Calculated properties

formula & system & theory & remark & result \\
\hline
bilayer of WSiGeN4 (N-Si-N-W-N-Ge-N from the bottom) on WSi2N4 in AbBcBbA BaAcAaB stacking & stacking written from the bottom layer up, anion sites capitalized, lattice mismatch fully accommodated by strain & HSE06 on r2SCAN+rVV10 geometries & not checked against measurements & computed band gap 2.4 eV \\
MFM capacitor at V = 0 (film: Pca21 ZrO2 (111), both electrodes: Ru (0001)) & 6 cation planes thick, hcp Ru strained to fit the film, abrupt single-domain model, polarization counted from cubic fluorite, polarized from bottom to top, with one O vacancy just above cation plane 4 from the bottom (by its place in the cubic fluorite), on a site that is threefold in the bulk, one per 46 Å², neutral cell, planes counted from the interface that the polarization points away from & r2SCAN+rVV10 & not checked against measurements & LDOS at EF (cation plane 1) 0.090 per eV per cation; LDOS at EF (cation plane 2) 0.0061 per eV per cation; LDOS at EF (cation plane 3) 0.018 per eV per cation; LDOS at EF (cation plane 4) 0.32 per eV per cation; LDOS at EF (cation plane 5) 0.11 per eV per cation; LDOS at EF (cation plane 6) 0.13 per eV per cation \\